We ran r2SCAN meta-GGA on interstitial hydrogen at the 90° Shockley partial with an silicon core in cubic SiC (F-43m) (Burgers vector 1/6⟨112⟩, line along ⟨110⟩, glide plane (111), core structure: glide set, with the double-period reconstruction, one defect per 12.3 Å of line) (remark: this method missed its lab check in Si) and found that its defect–dislocation binding energy for q = +1, positive for attraction is 1.47 eV and its defect–dislocation binding energy for q = -1, positive for attraction is 0.74 eV.
We ran r2SCAN meta-GGA on K_i at the core of the vacancy-type Frank partial dislocation in cubic Si (Fd-3m) (Burgers vector 1/3⟨111⟩, line along ⟨110⟩, fault plane (111), core structure: 5/7 ring, with every atom fourfold, one defect per 15.4 Å of line) (remark: this method missed its lab check) and found that its defect–dislocation binding energy for q = +1, positive for attraction is 4.31 eV.